crystal; symmetry; system; method; computed offset of the lowest direct gap above the band gap E_g in a free-standing single layer [eV]; monolayer ionization potential [eV]; ΔE_vac across an isolated layer [eV]; computed band gap shift of the free-standing single layer relative to the bulk [eV]; areal magnetization of an isolated monolayer [μB per nm²]
monoclinic TlIF; No. 12; -; rev-vdW-DF2; 0.00; 5.13; 0.00; -0.30; 0
2H-plumbous iodide; -; -; rev-vdW-DF2; 0.35; 6.51; 0.00; 0.40; 0
orthorhombic hafnium nitride iodide; No. 59; orbitals: Hf I N; r2SCAN+D4; 0.00; 6.06; 0.00; 0.08; 0
orthorhombic indium oxide iodide; No. 59; -; vdW-DF3-opt2; 0.34; 5.92; 0.00; 0.33; 0